{"formula": "Si(111) substrate with a Si3N4 overlayer", "case": "interface #2", "xc": "HISS", "remark": "one small model of the interface; the same calculation in HSE06 missed its lab check", "valence-band offset between Si and amorphous Si3N4, positive when the Si VBM is higher [eV]": 1.60, "E_CBM(a-Si3N4) − E_CBM(Si) [eV]": 2.27}
{"formula": "thin-film stack with amorphous La2O3 over amorphous SiO2", "case": "interface #1", "xc": "r²SCAN", "remark": "one small model of the interface; the same calculation in HSE06 missed its lab check", "VBO, E_VBM(a-La2O3) − E_VBM(a-SiO2) [eV]": 1.84, "CB offset for electrons in a-La2O3 at the a-SiO2 barrier, EC(a-SiO2) − EC(a-La2O3) [eV]": 0.79}
{"formula": "WSe2/Ga2Se3 heterobilayer with polar α-In2Se3-type Ga2Se3", "case": "30°-twisted 2×2-on-√3×√3 heterostructure, misfit strain in the polar layer, its octahedral side in contact, its dipole directed away from WSe2", "xc": "optB86b-vdW", "remark": "not checked against measurements", "valence-band offset ΔEv (WSe2 minus polar layer) [eV]": 0.776, "valence-band maximum (VBM) energy of WSe2 aligned to the vacuum beneath the polar layer [eV]": -4.293, "conduction band discontinuity, Ec(WSe2) − Ec(polar layer) [eV]": 1.345, "vacuum-aligned CBM of WSe2 (vacuum reference below the polar layer) [eV]": -2.653}
{"formula": "Ge(001) substrate with an Al2O3 overlayer", "case": "interface 2, the lower (001) face of Ge against Al2O3", "xc": "r²SCAN", "remark": "one small model of the interface; the same calculation in HSE06 missed its lab check", "valence-band offset between Ge and amorphous Al2O3, positive when the Ge VBM is higher [eV]": 1.65, "E_CBM(a-Al2O3) − E_CBM(Ge) [eV]": 2.46}
{"formula": "a stack of pseudomorphic Si0.75Ge0.25 on Si(001)", "case": "interface 1", "xc": "HSE", "remark": "this method missed its lab check", "valence band offset (VBM of Si0.75Ge0.25 less that of Si) [eV]": 0.26}
{"formula": "Si(001)/SiO2/HfO2 stack on the silicon substrate", "case": "interface 1, the upper (001) face of Si against SiO2", "xc": "HISS", "remark": "one small model of the interface; the same calculation in HSE06 missed its lab check", "valence-band offset between Si and amorphous SiO2, positive when the Si VBM is higher [eV]": 4.44, "E_CBM(a-SiO2) − E_CBM(Si) [eV]": 2.69}
{"formula": "stack of SiO2 on relaxed Si0.75Ge0.25(001)", "case": "interface #2", "xc": "HSE", "remark": "one small model of the interface; the alloy is an ordered stand-in; this method missed its lab check", "energy by which the VBM of amorphous SiO2 lies below the VBM of Si0.75Ge0.25 [eV]": 4.04, "conduction band offset, EC(a-SiO2) − EC(Si0.75Ge0.25) [eV]": 2.43}
{"formula": "Si(001)/SiO2/Al2O3 stack on the silicon substrate", "case": "interface 1, the upper (001) face of Si against SiO2", "xc": "r²SCAN", "remark": "one small model of the interface; the same calculation in HSE06 missed its lab check", "valence-band offset between Si and amorphous SiO2, positive when the Si VBM is higher [eV]": 3.21, "E_CBM(a-SiO2) − E_CBM(Si) [eV]": 2.40}